At the LAK on r2SCAN geometries level, an O atom (neighbours Ga at 1.87 Å (which has 4 O), Zn at 1.97 Å (4 O), Zn at 2.18 Å (3 O), In at 2.18 Å (4 O); 2.68 Å from the defect) at an O vacancy holding one H (charge 0; as H on metal; the missing O was bonded to 1 In and 3 Zn; nearest metals Zn at 1.7 Å, Zn at 1.9 Å, Zn at 2.6 Å, In at 2.7 Å and Ga at 3.2 Å) in InGaZnO₄ with an amorphous structure (remark: a learned potential made the glass; this form is never the stable one in HSE06) shows a s-channel spin population in the atom's projector augmented-wave sphere of 0.007 electrons and a p spin population ρp inside the atom's PAW sphere of 0.061 electrons.